Computed values

magnesium nickel tungsten oxide (MgNiW2O8) (P1) / r2SCAN+U / gravimetric heat capacity at constant volume (298 K): 0.374 J/g·K